With an optimally tuned hybrid (PBE-based), we obtain for VMoO₅(OH) [P1] a tuned short-range Hartree–Fock exchange fraction of 18.5 % and a WF spread Ω for the orbital used to tune the hybrid of 1.07 Å².